Calculated properties

Crystal	Space group	Theory	Remark	E_f [eV atom⁻¹]
SrYAl3Ga	R3m	GGA-PBEsol	-	-0.41
La2ScInO	P4/mmm	HSE	-	-1.48
Sn2MoS2Se4	P-3m1	HSE	doubtful: it includes the strain energy of another functional's geometry	-0.37
CaZrZnGa	F-43m	r²SCAN	-	-0.24